Calculated properties

We ran HSE06 hybrid DFT on an interstitial iron atom in alpha-quartz SiO2 (spin magnetic moments of 3 and 2 μB in charge states -1 and -2, respectively, metastable in charge state -2) (remark: from an extrapolated curve; such values missed their lab check) and found that its relaxation energy in charge state -2, from the equilibrium geometry of charge state -1 is 2.76 eV.
We ran r2SCAN + Boltzmann transport with a constant mean free path on Pd4S (P-421c) (relaxed using the r2SCAN functional) (remark: not checked against measurements) and found that its three-axis average of the transverse orbital MR at a field-mean free path product of 100 T nm is 1.3 %, its three-axis average of the transverse orbital MR at a field-mean free path product of 1000 T nm is 39 %, its longitudinal orbital magnetoresistance Δρ/ρ at Bℓ = 100 T nm, averaged over three axes is 0.62 % and its longitudinal orbital magnetoresistance Δρ/ρ at Bℓ = 1000 T nm, averaged over three axes is 13 %.